Calculated properties

Cm3Si2S8Br (C2/c)
functional: r2SCAN
calculated E_gap: 2.6 eV

SrY2Se3 (Immm)
functional: r2SCAN+rVV10
calculated E_gap: 0.0 eV